Simulation summary

With PBEsol, we obtain for Li₂ZrF₆ (dilithium hexafluorozirconate) [P3̄1m] ((0001) plane strained biaxially by +1%, remaining dimensions unchanged) (remark: doubtful) a me* of 4.51 m0. Calculations on Ta₂O₅ (ditantalum pentoxide) [Cm] (+1.6% [001] uniaxial strain, lateral dimensions fixed) with PBE yield a me* of 2.25 m0. With LDA, we obtain for cubic perovskite cesium cadmium tribromide a me* of 0.14 m0. With PBEsol, we obtain for LaBiAl₂O₆ [I4̄2m] (+1.5% [100] uniaxial strain, lateral dimensions fixed) a me* of 0.30 m0. Calculations on PbFe₂ZrO₆ [R3] (-1% axial strain in the [0001] direction) with PBE (remark: doubtful: the k-points may have missed a band edge, or a crossing of bands) yield a me* of 7.62 m0. With PBEsol+D3(BJ), we obtain for B₄N₃P [P6̄m2] a me* of 0.09 m0. With PBE+U, we obtain for Zn₂SnGeO₆ [R3] a me* of 0.20 m0. With LDA, we obtain for WMoS₄ [P6̄m2] (+2% axial strain in the [112̄0] direction) (remark: doubtful) a me* of 0.57 m0.